Q: What does rev-vdW-DF2 give for CH<sub>3</sub>OH on Hf/N-terminated HfN(100)?
A: The nearest surface Hf distance from adsorbate O is 2.33 Å, the r(C–H) within the adsorbate is 1.10 Å, the r(C–O) within the adsorbate is 1.45 Å and the r(O–H) within the adsorbate is 0.98 Å.

Q: What does DD-RSH-CAM give for an interstitial phosphorus atom in rock-salt lead selenide (remark: a lower state may be missing; spin-orbit coupling matters here, and is left out; this method missed its lab check)?
A: The acceptor ionization energy (0/-) is 0.18 eV and the acceptor level (0/-) below E<sub>c</sub> is 0.35 eV.

Task: estimate the RPBE-D3//r2SCAN+rVV10 result for GaMe3 adsorbed on fluorinated anatase TiO2(001), with 4.7 terminal F per nm² (coverage 0.78 per nm², intact) (remark: not checked against measurements; the real surface's reconstruction is left out).
Answer: E<sub>ads</sub> (negative for stable adsorption) -0.52 eV

Task: estimate the ωB97M-V/SMD//B3LYP-D4 result for the aqueous reaction of OH⁻ and N(CH<sub>3</sub>)<sub>4</sub>⁺ with Si(NH<sub>2</sub>)(OH)<sub>2</sub>-NH<sub>2</sub> (a model cluster for Si3N4) that breaks the Si–N bond (3 further explicit waters, etchant at 1 mol/L, its parts already together, associative path) (remark: this method missed its lab check; the change with temperature is unreliable; ωB97M-V's Si-N barriers are far below those from measured etch rates).
Answer: effective activation Gibbs energy at 80 °C (maximum rise above the lowest preceding minimum, reactants included) 58.9 kJ/mol and lg(k/s⁻¹) per bond from Eyring theory at 80 °C and c(preassociated etchant) = 1 mol/L 4.1

Q: What does DFT-HSE06 give for a chromium-for-silicon substitution in Si<sub>2</sub>N<sub>2</sub>O (disilicon dinitride oxide) (space group Cmc2<sub>1</sub>) (charge 0, spin 1, about C1 symmetry, nucleus: Cr with 1 O at 1.73 Å and 3 N at 1.82 to 1.84 Å, part of the defect and with the most spin) (remark: transition-metal guests' couplings missed their lab check; the orbital term is left out, and may be large)?
A: The isotropic component of the chromium-53 hyperfine tensor is 21.0 MHz and the ⁵³Cr dipolar hyperfine coupling A<sub>dip</sub> (A∥ = A<sub>iso</sub> + 2A_dip) is 6.60 MHz.

Task: estimate the rev-vdW-DF2 result for (CH<sub>3</sub>)<sub>3</sub>CNH<sub>2</sub> on the Ru(0001) surface at a cod precoverage of 1.3 molecules nm⁻² (1.59 nm² cell, cod: 1,5-cyclooctadiene) (remark: this method missed its lab check on clean surfaces).
Answer: adsorption energy (negative values indicate binding) -1.23 eV

Q: What does ωB97M-V//ωB97X-D3(BJ) give for the gas-phase dissociative electron attachment e⁻ + Cu(acac)(NMe3) → Cu(NMe3)⁻ (as loosely held pieces) + acac (acac: acetylacetonato) (remark: not checked against measurements)?
A: The 0 K thermochemical threshold energy is 3.43 eV.

Q: What does DD-PBE0 give for two H trapped at one O vacancy in amorphous Ga–Zn–O with an Ga:Zn cation ratio of 1:5 (remark: a learned potential made the glass; not checked against measurements)?
A: The standard deviation among sites of the energy per H to fill the vacancy from gaseous H<sub>2</sub>, empty vacancy at q = 0, filled vacancy at q = 0, Fermi level at the conduction band edge is 0.24 eV and the standard deviation among sites of the energy per H to fill the vacancy from gaseous H<sub>2</sub>, empty vacancy at q = +2, filled vacancy at q = 0, Fermi level at the conduction band edge is 0.34 eV.

Task: estimate the DD-PBE0 on HSE06 geometries result for a pair made of an interstitial hydrogen atom and an aluminum-for-hafnium substitution in HfZrO<sub>4</sub> (HZO) (space group Pc) (polar orthorhombic phase, Hf and Zr in alternate (001) planes, charge -1, spin 1/2, about C1 symmetry, nucleus: Zr with 7 O at 2.07 to 2.25 Å, 3.54 Å from the atom with the most spin) (remark: not checked against measurements; this charge is never the stable one).
Answer: ⁹¹Zr quadrupole coupling constant C<sub>Q</sub> -25.6 MHz

Task: estimate the DFT-HSE06 result for Zn on Hf's site near the interface of amorphous HfO2 on amorphous InGa3Zn2O8 (2.5 Å into the amorphous HfO2 from interface 2, at a site bonded to 6 O) (remark: one site in one model; a metastable level; not converged with the cell's size; this method missed its lab check; includes rebonding).
Answer: vertical defect level above the valence band edge of amorphous InGa<sub>3</sub>Zn<sub>2</sub>O<sub>8</sub>, charge state -1 to -2 2.97 eV, Franck-Condon relaxation energy in charge state -2 after the vertical transition from -1 1.82 eV and configuration coordinate displacement ΔQ for the -1/-2 transition 9.3 amu^½ Å

Q: What does DFT-HSE06 give for oxygen interstitial defect in amorphous In-Ga-Zn oxide of metal composition In:Ga:Zn = 10:1:1 (mean over 4 sites with 3 In around the defect's anion, Fermi level at the conduction band minimum, against ½O2) (remark: a learned potential made the glass; not checked against measurements, and a related check on crystals missed)?
A: The formation energy at charge -2 is 0.07 eV.

Q: What does r2SCAN+rVV10 give for a gain peak (mostly the rock of CH3 bonded to N; the higher in wavenumber of 2 such) in the infrared difference spectrum (after less before, reacting groups only, field normal to the surface, 20 cm-1 line width) of the step Ge-H* + Hf(NMe2)4 → Ge-Hf(NMe2)3* + HNMe2 on Ge(111) slab with a single H atom adsorbed on every top-layer atom (1.2 nm² cell) (remark: not checked against measurements; the product may have lower forms)?
A: The increase in infrared intensity per cell (equivalent single line of the same height) is 11 km/mol.